At the vdW-DF level, Sr4Ca2SnGeTe8 [C2/m] (remark: doubtful) shows an electron effective mass m* of 0.26 m_0. According to r2SCAN meta-GGA, the (11-20) surface of hexagonal CuSrP [P-6m2] (film thickness 6.1 Å) has an electron affinity of 3.02 eV. At the PET-OMat-S (machine-learned potential) level, Mn substituting for Ti in tetragonal Co₁₂NbTaTi₂ [P4/mmm] (sublattice concentration 1/4) shows a ΔE_sub of 1.38 eV. According to BEEF-vdW, monoclinic PtPd₃La₄Si₄ [C2] (remark: doubtful: it includes the strain energy of another functional's geometry) has an energy relative to the composition-weighted average of LaPdSi and LaPtSi in their I41md forms of -1.619 meV atom⁻¹. According to r2SCAN-L, the neutral C interstitial in monoclinic In₂Cu₉Mg [C2/m] (36-atom simulation cell, with respect to the elemental phases) (remark: doubtful: it includes the strain energy of another functional's geometry) has an energy of formation of 2.32 eV. According to r2SCAN meta-GGA, a neutral Te-site vacancy in tetragonal Hg₄SSeTe₂ [I-42m] (periodic cell with 32 atoms) has an average displacement of first-nearest-neighbor atoms away from the defect site of -0.652 Å and a greatest distance moved by any host atom of 0.657 Å. At the DFT (PBEsol) level, a (100) surface slab of In₈Se (about 11 Å thick, with iron in place of the outermost indium) shows a DOS near E_F (about ±0.2 eV) of 0.791 states/eV per atom, a spin polarization near the Fermi level of -41.37 % and a maximum spin magnetic moment on a single atom of 2.419 Bohr magnetons. According to r2SCAN+SOC, Ta2TiNb12 [I4/m] has a volume of 17.9 Å³/atom. At the DFT (PBEsol) level, the (010) surface of monoclinic AlInPAs [Cm] (film thickness 8.2 Å) shows a surface energy γ of 0.71 J m⁻². At the HSE06 hybrid DFT level, tetragonal MoNbO₄ [I-4m2] shows a DOS near E_F (about ±0.4 eV) of 0.213 states/eV per atom. According to r2SCAN meta-GGA, a (001) film of Y5GeTe4 (about 9 Å thick, with Lu for the outermost Y) has a vacuum work function of 3.09 eV. At the HSE06 hybrid DFT level, the (100) surface of Pd3Te2 [Cmcm] (7.8 Å film) (remark: doubtful: it includes the strain energy of another functional's geometry) shows a surface energy γ of 0.54 J m⁻².